{"formula": "Si(110), with one H on each top Si atom", "case": "reaction Si-H* + Si2H6 → Si-SiH3* + SiH4, 1.25 nm² cell, gas at 10 Pa", "xc": "transition-state theory on optB88-vdW//r2SCAN+rVV10", "remark": "r2SCAN+rVV10 missed its lab check on sticking probabilities", "Arrhenius activation energy of the reaction from the adsorbed state (250 °C) [eV]": 2.39, "log10 of the rate constant of the reaction from the adsorbed state in s⁻¹ (250 °C)": -11.7, "log10 of the reverse rate constant in s⁻¹ (250 °C)": -13.9, "log10 of the reaction probability per collision (250 °C)": -24.2}
{"formula": "bare W(110) slab", "case": "reaction Ru(tmm)(CO)3 → Ru(tmm)(CO)2* + CO* (Ru(tmm)(CO)3 = tricarbonyl(trimethylenemethane)ruthenium) at a full inhibitor layer of acetic acid (bound by AcOH → C2H3O2* + ½ H2; 7.4 per nm²), less one molecule per cell,, supercell area 1.48 nm², p_gas = 10 Pa", "xc": "transition-state theory on rev-vdW-DF2//r2SCAN+rVV10", "remark": "not checked against measurements; a lower path may exist; an unconfirmed saddle; the inhibitors move aside, over an unknown barrier; with estimated vibrations", "Arrhenius activation energy of the reaction from the adsorbed state (250 °C) [eV]": 2.19, "log10 of the rate constant of the reaction from the adsorbed state in s⁻¹ (250 °C)": -10.7, "log10 of the reverse rate constant in s⁻¹ (250 °C)": -8.2, "log10 of the reaction probability per collision (250 °C)": -26.9}